DFT results

With rev-vdW-DF2, we obtain for Mo((CH3)3CN)2(HN(CH3)2)(NH) adsorbed on Mo/N-terminated β-Mo2N(001) an adsorption-induced work function change at a coverage of one adsorbate per 1.62 nm² of -1.16 eV.
With rev-vdW-DF2, we obtain for Al(N(CH3)2)2 adsorbed on Al/Cu-terminated η2-CuAl(001) (axes b < c < a) an adsorption-induced work function change at a coverage of one adsorbate per 1.23 nm² of -0.83 eV and a maximum harmonic vibrational wavenumber of the adsorbate of 2997 cm^-1.